{"compound": "gas-phase ion-pair dissociation e⁻ + MoH₂F₂ → MoH₂F⁺ (rearranged) + F⁻ + e⁻", "method": "ωB97M-V//ωB97X-D3(BJ)", "remark": "not checked against measurements; a ground state's spin is unsure", "thermodynamic threshold energy at 0 K [eV]": 10.16}
{"compound": "fragmentation of an isolated WF₅(NH₂) molecule into WF₅⁻ and NH₂ upon electron attachment", "method": "r²SCAN-D4//ωB97X-D3(BJ)", "remark": "not checked against measurements", "thermodynamic threshold energy at 0 K [eV]": 1.41}
{"compound": "Rh(CO)₂ + I⁺ + 2e⁻ channel in the electron ionization of gas-phase RhI(CO)₂", "method": "ωB97M-V//ωB97X-D3(BJ)", "remark": "not checked against measurements; includes a large, rough spin-orbit shift", "thermodynamic threshold energy at 0 K [eV]": 12.86}
{"compound": "gas-phase dissociative ionization e⁻ + AsHPh → AsPh⁺ + H + 2 e⁻", "method": "B2GP-PLYP-D3(BJ)//ωB97X-D3(BJ)", "remark": "not checked against measurements", "thermodynamic threshold energy at 0 K [eV]": 10.42}
{"compound": "gas-phase dissociative ionization e⁻ + nPrSH → CH3CH2CH2S + H⁺ + 2 e⁻", "system": "parent molecule: 1-propanethiol", "method": "B2GP-PLYP-D3(BJ)//ωB97X-D3(BJ)", "remark": "not checked against measurements", "thermodynamic threshold energy at 0 K [eV]": 17.13}
{"compound": "gas-phase dissociative ionization e⁻ + InH2(NMe2) → InH(NMe2) + H⁺ + 2 e⁻", "method": "PBE0-D3(BJ)//ωB97X-D3(BJ)", "remark": "not checked against measurements", "thermodynamic threshold energy at 0 K [eV]": 16.57}
{"compound": "EI fragmentation BCl₃(OH₂) + e⁻ → [H₂O]⁺ + BCl₃ + 2e⁻ (gas phase)", "method": "ωB97M-V//ωB97X-D3(BJ)", "remark": "not checked against measurements", "thermodynamic threshold energy at 0 K [eV]": 12.71}
{"compound": "the gas-phase dissociative electron attachment e⁻ + Mg(NH2)(OtBu) → Mg(NH2)⁻ + OtBu", "method": "B2GP-PLYP-D3(BJ)//ωB97X-D3(BJ)", "remark": "not checked against measurements", "thermodynamic threshold energy at 0 K [eV]": 3.28}